DFT results

crystal, space group, theory, states at Fermi level with spin-orbit coupling [per eV per atom]
Y₂RuAuAl₄, Amm2, DFT-r2SCAN, 0.54